With r²SCAN, we obtain for InAlSb2 (R3m) ([1-100]–[0001] shear strain: +4.5%) a ΔE vs. the undeformed cell of 4.724 meV/atom and a shear stress τ of 1.032 GPa. With SevenNet-l3i5 (machine-learned potential), we obtain for Cu3VSeS3 (R3m) (+0.75% isotropic strain within the (0001) plane) a ΔE vs. the undeformed cell of 0.439 meV/atom and a mean in-plane stress σ_∥ (positive = tensile) of 0.456 GPa.